Computed values

Task: estimate the r2SCAN result for Ru (elemental ruthenium) (space group #194) (sheared along [1-100] on (0001) with all other stress components relaxed to a constant 2 GPa hydrostatic tension, stress and strain in excess of their hydrostatic values).
Answer: separation of the neighboring ruthenium atoms pulled apart most when sheared to 0% strain 2.646 Å, separation of the neighboring ruthenium atoms pulled apart most when sheared to 1.4% strain 2.664 Å, separation of the neighboring ruthenium atoms pulled apart most when sheared to 3.5% strain 2.695 Å, separation of the neighboring ruthenium atoms pulled apart most when sheared to 7% strain 2.754 Å, separation of the neighboring ruthenium atoms pulled apart most when sheared to 10.5% strain 2.833 Å and separation of the neighboring ruthenium atoms pulled apart most when sheared to 12.2% strain 2.884 Å